Simulation summary

With DFT (LDA), we obtain for wurtzite Al0.75Sc0.25N alloyed with Zn and Ti at 8.33% and 8.33% of the cation sites, respectively (cell and ions relaxed to zero stress, single Al28Sc12Ti4Zn4N48 SQS cell) a static dielectric constant perpendicular to c at fixed strain of 10.47 and an ε∥(0) for E ∥ c at fixed strain of 15.05.
Calculations on wurtzite Zn0.67Mg0.33O alloyed with Ca at 4.17% of the cation sites (cell and ions relaxed to zero stress, single Zn30Mg16Ca2O48 SQS cell) with r²SCAN+rVV10 (remark: not checked against measurements) yield a static dielectric constant perpendicular to c at fixed strain of 7.23 and an ε∥(0) for E ∥ c at fixed strain of 8.37.
Calculations on wurtzite AlN with Zn on 4.17% of the cation sites and Zr on 4.17% of the cation sites (stress-free, one quasi-random Al44Zn2Zr2N48 cell) with DFT-PBEsol yield a static dielectric constant perpendicular to c at fixed strain of 8.78 and an ε∥(0) for E ∥ c at fixed strain of 10.76.
Calculations on wurtzite Al0.83Sc0.17N with Ga on 33.3% of the cation sites (stress-free, one quasi-random Al24Ga16Sc8N48 cell) with r²SCAN+rVV10 yield a static dielectric constant perpendicular to c at fixed strain of 9.22 and an ε∥(0) for E ∥ c at fixed strain of 11.09.
With DFT (LDA), we obtain for wurtzite AlN alloyed with Mg and Hf at 8.33% and 8.33% of the cation sites, respectively ((0001) film, in-plane biaxial strain -3%, a single quasi-random Al40Mg4Hf4N48 configuration) (remark: not checked against measurements) a static dielectric constant perpendicular to c at fixed strain of 8.38 and an ε∥(0) for E ∥ c at fixed strain of 10.40.
With DFT-r2SCAN, we obtain for wurtzite GaN alloyed with Zn and Zr at 25% and 25% of the cation sites, respectively (cell and ions relaxed to zero stress, single Ga24Zn12Zr12N48 SQS cell) (remark: not checked against measurements) a static dielectric constant perpendicular to c at fixed strain of 12.08 and an ε∥(0) for E ∥ c at fixed strain of 20.12.
Calculations on wurtzite Al0.75Sc0.25N doped with Zn on 6.25% of cation sites and charge-compensated by vacancies on 2.08% of the N sites (cell and ions relaxed to zero stress, single Al33Sc12Zn3N47 SQS cell) with DFT-r2SCAN yield a static dielectric constant perpendicular to c at fixed strain of 9.21 and an ε∥(0) for E ∥ c at fixed strain of 11.71.
With DFT-PBEsol, we obtain for wurtzite GaN with Zn on 12.5% of the cation sites and compensating vacancies on 4.17% of the N sites (stress-free, one quasi-random Ga42Zn6N46 cell) (remark: not checked against measurements) a static dielectric constant perpendicular to c at fixed strain of 10.43 and an ε∥(0) for E ∥ c at fixed strain of 11.48.
Calculations on wurtzite GaN alloyed with Mg and Si at 4.17% and 4.17% of the cation sites, respectively (cell and ions relaxed to zero stress, single Ga44Mg2Si2N48 SQS cell) with r²SCAN+rVV10 (remark: not checked against measurements) yield a static dielectric constant perpendicular to c at fixed strain of 9.50 and an ε∥(0) for E ∥ c at fixed strain of 10.47.
With DFT (LDA), we obtain for wurtzite AlN alloyed with Ca and Ta at 4.17% and 2.08% of the cation sites, respectively (cell and ions relaxed to zero stress, single Al45Ca2TaN48 SQS cell) a static dielectric constant perpendicular to c at fixed strain of 8.49 and an ε∥(0) for E ∥ c at fixed strain of 10.26.
Calculations on wurtzite GaN with Mg on 12.5% of the cation sites and Hf on 12.5% of the cation sites (stress-free, one quasi-random Ga36Mg6Hf6N48 cell) with DFT-HSE06 (remark: not checked against measurements) yield a static dielectric constant perpendicular to c at fixed strain of 9.76 and an ε∥(0) for E ∥ c at fixed strain of 12.07.
Calculations on wurtzite AlN alloyed with Mg and Ta at 25% and 12.5% of the cation sites, respectively ((0001) film, in-plane biaxial strain 0%, a single quasi-random Al30Mg12Ta6N48 configuration) with DFT (LDA) (remark: not checked against measurements) yield a static dielectric constant perpendicular to c at fixed strain of 9.27 and an ε∥(0) for E ∥ c at fixed strain of 11.97.
With DFT-r2SCAN, we obtain for wurtzite GaN alloyed with Y at 33.3% of the cation sites ((0001) film, in-plane biaxial strain -1%, a single quasi-random Ga32Y16N48 configuration) (remark: not checked against measurements) a static dielectric constant perpendicular to c at fixed strain of 11.50 and an ε∥(0) for E ∥ c at fixed strain of 14.36.
Calculations on wurtzite AlN with Mg on 16.7% of the cation sites and Sn on 16.7% of the cation sites (stress-free, one quasi-random Al32Mg8Sn8N48 cell) with r²SCAN+rVV10 yield a static dielectric constant perpendicular to c at fixed strain of 8.69 and an ε∥(0) for E ∥ c at fixed strain of 10.25.
With DFT-r2SCAN, we obtain for wurtzite AlN alloyed with B at 4.17% of the cation sites ((0001) film, in-plane biaxial strain +3%, a single quasi-random Al46B2N48 configuration) (remark: not checked against measurements) a static dielectric constant perpendicular to c at fixed strain of 8.83 and an ε∥(0) for E ∥ c at fixed strain of 9.90.
Calculations on wurtzite GaN with 16.7% Sc on the cation sublattice, the Sc atoms occupying only every other basal plane (Ga40Sc8N48 supercell, cell shape and volume relaxed to zero stress) with DFT-HSE06 (remark: not checked against measurements) yield a static dielectric constant perpendicular to c at fixed strain of 9.89 and an ε∥(0) for E ∥ c at fixed strain of 11.13.
With DFT-PBEsol, we obtain for wurtzite GaN with As on 2.08% of the anion sites (stress-free, Ga48N47As cell) (remark: not checked against measurements) a static dielectric constant perpendicular to c at fixed strain of 10.39 and an ε∥(0) for E ∥ c at fixed strain of 11.54.
Calculations on wurtzite AlN alloyed with La at 8.33% of the cation sites ((0001) film, in-plane biaxial strain -1%, a single quasi-random Al44La4N48 configuration) with DFT-PBEsol (remark: not checked against measurements) yield a static dielectric constant perpendicular to c at fixed strain of 9.91 and an ε∥(0) for E ∥ c at fixed strain of 11.91.
Calculations on wurtzite GaN alloyed with Lu at 16.7% of the cation sites ((0001) film, in-plane biaxial strain +3%, a single quasi-random Ga40Lu8N48 configuration) with DFT-PBEsol (remark: not checked against measurements) yield a static dielectric constant perpendicular to c at fixed strain of 11.63 and an ε∥(0) for E ∥ c at fixed strain of 13.75.
With DFT (LDA), we obtain for wurtzite AlN with As on 4.17% of the anion sites (stress-free, Al48N46As2 cell) a static dielectric constant perpendicular to c at fixed strain of 8.57 and an ε∥(0) for E ∥ c at fixed strain of 10.43.
With DFT-PBEsol, we obtain for wurtzite AlN alloyed with Mg and Hf at 8.33% and 8.33% of the cation sites, respectively (cell and ions relaxed to zero stress, single Al40Mg4Hf4N48 SQS cell) a static dielectric constant perpendicular to c at fixed strain of 8.86 and an ε∥(0) for E ∥ c at fixed strain of 11.57.
With DFT (LDA), we obtain for wurtzite GaN alloyed with Zn and Si at 25% and 25% of the cation sites, respectively (cell and ions relaxed to zero stress, single Ga24Zn12Si12N48 SQS cell) (remark: not checked against measurements) a static dielectric constant perpendicular to c at fixed strain of 10.28 and an ε∥(0) for E ∥ c at fixed strain of 10.99.
With DFT (LDA), we obtain for wurtzite ZnO with Mg on 41.7% of the cation sites (stress-free, one quasi-random Zn28Mg20O48 cell) (remark: not checked against measurements) a static dielectric constant perpendicular to c at fixed strain of 7.25 and an ε∥(0) for E ∥ c at fixed strain of 8.21.
With DFT-r2SCAN, we obtain for wurtzite ZnS with Cd on 25% of the cation sites (stress-free, one quasi-random Zn36Cd12S48 cell) (remark: not checked against measurements) a static dielectric constant perpendicular to c at fixed strain of 8.51, an ε∥(0) for E ∥ c at fixed strain of 9.05, an ε∞,⊥ of 5.38 and a high-frequency dielectric constant parallel to the c axis of 5.48.
With DFT-r2SCAN, we obtain for wurtzite Al0.75Sc0.25N carrying Zn on the cation sublattice at 8.33% site occupancy and O on the anion sublattice at 8.33% site occupancy (cell and ions relaxed to zero stress, single Al32Sc12Zn4N44O4 SQS cell) a static dielectric constant perpendicular to c at fixed strain of 9.27 and an ε∥(0) for E ∥ c at fixed strain of 12.63.
With r²SCAN+rVV10, we obtain for wurtzite AlN with Zn on 8.33% of the cation sites and Ti on 8.33% of the cation sites (stress-free, one quasi-random Al40Zn4Ti4N48 cell) a static dielectric constant perpendicular to c at fixed strain of 8.75 and an ε∥(0) for E ∥ c at fixed strain of 11.44.
With DFT-HSE06, we obtain for wurtzite ZnO with 50% Mg on the cation sublattice, the Mg atoms occupying only every other basal plane (Zn24Mg24O48 supercell, cell shape and volume relaxed to zero stress) (remark: not checked against measurements) a static dielectric constant perpendicular to c at fixed strain of 6.74 and an ε∥(0) for E ∥ c at fixed strain of 7.39.
With DFT-r2SCAN, we obtain for wurtzite AlN with La on 16.7% of the cation sites ((0001) film at -1% biaxial strain, one quasi-random Al40La8N48 cell) (remark: not checked against measurements) a static dielectric constant perpendicular to c at fixed strain of 11.07 and an ε∥(0) for E ∥ c at fixed strain of 13.11.
With DFT (LDA), we obtain for wurtzite GaN alloyed with Sc at 8.33% of the cation sites ((0001) film, in-plane biaxial strain -3%, a single quasi-random Ga44Sc4N48 configuration) (remark: not checked against measurements) a static dielectric constant perpendicular to c at fixed strain of 9.46 and an ε∥(0) for E ∥ c at fixed strain of 10.72.
With DFT (LDA), we obtain for wurtzite AlN alloyed with Sr and Zr at 8.33% and 8.33% of the cation sites, respectively (cell and ions relaxed to zero stress, single Al40Sr4Zr4N48 SQS cell) a static dielectric constant perpendicular to c at fixed strain of 9.81 and an ε∥(0) for E ∥ c at fixed strain of 12.27.
With DFT-HSE06, we obtain for wurtzite AlN alloyed with Ga and La at 8.33% and 8.33% of the cation sites, respectively (cell and ions relaxed to zero stress, single Al40Ga4La4N48 SQS cell) a static dielectric constant perpendicular to c at fixed strain of 9.54 and an ε∥(0) for E ∥ c at fixed strain of 11.08.
With DFT-PBEsol, we obtain for wurtzite AlN alloyed with Ga and La at 12.5% and 12.5% of the cation sites, respectively (cell and ions relaxed to zero stress, single Al36Ga6La6N48 SQS cell) a static dielectric constant perpendicular to c at fixed strain of 11.49 and an ε∥(0) for E ∥ c at fixed strain of 13.61.